[r2SCAN] Ag3SbS2Te2 (space group C2, #5): highest Γ-point phonon frequency of the simulation cell = 317.4 cm⁻¹
[PBEsol] NaCl (space group P63/mmc, #194): highest Γ-point phonon frequency of the simulation cell = 203.6 cm⁻¹
[r2SCAN] RbMgH3 (space group R-3m, #166): highest Γ-point phonon frequency of the simulation cell = 1351 cm⁻¹
[SevenNet-l3i5+D3(BJ) (machine-learned potential)] Ca4MgTe3S2 (space group Imm2): highest Γ-point phonon frequency of the simulation cell = 274.8 cm⁻¹
[HSE06] Cu2GaBTeSe3 (space group P1): highest Γ-point phonon frequency of the simulation cell = 563.2 cm⁻¹, ΔH_mix relative to Cu2GaBSe4 (I-4) and Cu2GaBTe4 (I-4) = 15.51 meV atom⁻¹
[PBEsol] SrMgGe (space group Pnma): highest Γ-point phonon frequency of the simulation cell = 247.9 cm⁻¹
[SevenNet-l3i5 (machine-learned potential)] MgAgSeSO6 (space group Cm, #8): highest Γ-point phonon frequency of the simulation cell = 1029 cm⁻¹
[r2SCAN] Ca3AlGa2Si2NbO14 (space group C2, #5): highest Γ-point phonon frequency of the simulation cell = 998.0 cm⁻¹, ΔH_mix relative to Ca3Al3Si2NbO14 (P321) and Ca3Ga3Si2NbO14 (P321) = 0.337 meV atom⁻¹
[PBEsol] Zn3Se2S (space group Cmc21): highest Γ-point phonon frequency of the simulation cell = 313.1 cm⁻¹, ΔH_mix relative to ZnS (P63mc) and ZnSe (P63mc) = 3.735 meV atom⁻¹
[MACE-MPA-0 (machine-learned potential)] CdInSbS (space group Cm, #8): highest Γ-point phonon frequency of the simulation cell = 255.1 cm⁻¹
[r2SCAN] BaHOBr (space group P3m1): highest Γ-point phonon frequency of the simulation cell = 3735 cm⁻¹
[PET-OMat-S (machine-learned potential)] Co3Al (space group Pm-3m): highest Γ-point phonon frequency of the simulation cell = 355.9 cm⁻¹
[HSE06] MgVO2 (space group C2/m, #12), -1% uniaxial strain along [100]: highest Γ-point phonon frequency of the simulation cell = 581.7 cm⁻¹, maximum site-projected spin moment = 2.336 μ_B, strain-induced change in total energy = 0.809 meV atom⁻¹, axial stress under uniaxial loading (tensile positive) = -2.692 GPa
[HSE06] chalcopyrite LiGaSe2: highest Γ-point phonon frequency of the simulation cell = 337.7 cm⁻¹
[LDA] Pb3SnSe2S2 (space group C2/m): highest Γ-point phonon frequency of the simulation cell = 205.4 cm⁻¹, ΔH_mix relative to Pb3SnS4 (C2/m) and Pb3SnSe4 (C2/m) = 6.549 meV atom⁻¹, G_Hill = 35.37 GPa, Young's modulus (Voigt–Reuss–Hill average) = 89.08 GPa, polycrystalline Poisson's ratio ν (Hill average) = 0.259, speed of sound (longitudinal, polycrystalline) = 3.717 km s⁻¹
[r2SCAN] Mg3ZnO2S2 (space group C2, #5): highest Γ-point phonon frequency of the simulation cell = 514.8 cm⁻¹, ΔH_mix relative to Zn2OS (I-42d) and Mg2OS (I-42d) = -1.459 meV atom⁻¹
[r2SCAN] NaLi5Cl3Br3 (space group P1): highest Γ-point phonon frequency of the simulation cell = 368.2 cm⁻¹, ΔH_mix relative to Li2ClBr (P-4m2) and Na2ClBr (P-4m2) = 4.894 meV atom⁻¹
[PBEsol] ZnTe: highest Γ-point phonon frequency of the simulation cell = 181.0 cm⁻¹
[PBEsol] AlGa2P2Sb (space group Cm, #8) (remark: doubtful: it relaxed to a cell whose proportions differ from the given one's by over 8%): highest Γ-point phonon frequency of the simulation cell = 424.5 cm⁻¹
[PBEsol] CuAlSeTe (space group I212121, #24): highest Γ-point phonon frequency of the simulation cell = 333.7 cm⁻¹
[r2SCAN+D3(BJ)-ATM] Ti2N2O (space group Fmmm, #69): highest Γ-point phonon frequency of the simulation cell = 880.5 cm⁻¹
[HSE06] BeCdHg2Te4 (space group I-4, #82): highest Γ-point phonon frequency of the simulation cell = 422.9 cm⁻¹, ΔH_mix relative to BeCd3Te4 (I-42m) and BeHg3Te4 (I-42m) = 0.992 meV atom⁻¹
[Stillinger-Weber (force field)] ZnHg3S4 (space group Amm2): highest Γ-point phonon frequency of the simulation cell = 510.8 cm⁻¹, ΔH_mix relative to ZnS (P42/mnm) and HgS (P42/mnm) = 12.16 meV atom⁻¹
[PET-MAD-S 1.6 (machine-learned potential)] Rb2NaInI3Cl (space group Pm, #6): highest Γ-point phonon frequency of the simulation cell = 152.1 cm⁻¹
[PBEsol] MgZn3O2S2 (space group Pmm2, #25): highest Γ-point phonon frequency of the simulation cell = 564.6 cm⁻¹
[EAM (force field)] CoFe (space group R-3m, #166): highest Γ-point phonon frequency of the simulation cell = 290.1 cm⁻¹
[SevenNet-0 (machine-learned potential)] PtPd3Mn4 (space group I4/mmm, #139), -1.2% uniaxial strain along [100]: highest Γ-point phonon frequency of the simulation cell = 215.9 cm⁻¹, strain-induced change in total energy = 0.348 meV atom⁻¹, axial stress under uniaxial loading (tensile positive) = -0.643 GPa
[HSE06+D3(BJ)] Se2PtS6 (space group C2/m, #12): highest Γ-point phonon frequency of the simulation cell = 364.5 cm⁻¹
[PBEsol] Mg3NiO4 (space group Pm-3m, #221), +3% uniaxial strain along [110]: highest Γ-point phonon frequency of the simulation cell = 546.1 cm⁻¹, maximum site-projected spin moment = 1.289 μ_B, strain-induced change in total energy = 7.084 meV atom⁻¹, axial stress under uniaxial loading (tensile positive) = 8.123 GPa
[r2SCAN] Cs2NaAlBr5F (space group I4mm, #107): highest Γ-point phonon frequency of the simulation cell = 622.2 cm⁻¹
[r2SCAN] Ga5Al3As8 (space group Amm2, #38): highest Γ-point phonon frequency of the simulation cell = 375.1 cm⁻¹
[PET-OMAD-S (machine-learned potential)] CaMgGe3 (space group Pmn21): highest Γ-point phonon frequency of the simulation cell = 322.3 cm⁻¹